Simulation summary

compound  symmetry  functional  result
ZrTa2MoSi8  C222  PET-OMAD-S (machine-learned potential)  G_Hill 112.7 GPa; Hill-averaged Young's modulus 275.6 GPa
NbAs  P-6m2  PET-OMAD-S (machine-learned potential)  G_Hill 86.78 GPa; Hill-averaged Young's modulus 218.7 GPa; stiffness matrix element C11 203.2 GPa; stiffness matrix element C12 88.55 GPa; stiffness matrix element C13 132.3 GPa; stiffness matrix element C33 318.3 GPa